Task: estimate the transition-state theory on optB88-vdW//r²SCAN+rVV10 (no better than guessing on published processes) result for the initial uptake of MoOF4 after the inhibitor butanethiol (100 Pa; a layer with a one-molecule gap in each cell wherever it stays) on bare (100) face of TiN vs. amorphous SiO$_{2}$ with 4.1 OH per nm² (gas-phase precursor at a pressure of 10 Pa) (remark: r2SCAN+rVV10 missed its lab check on sticking probabilities; first steps on ideal surfaces, not a film's selectivity; one patch of a glass that a learned potential made; the slab has a lower form; this approach missed its lab check on selectivity; uptake on TiN(100) is rough).
Answer: log10 of the uptake rate on TiN(100) over that on SiO2 (250 °C) -0.2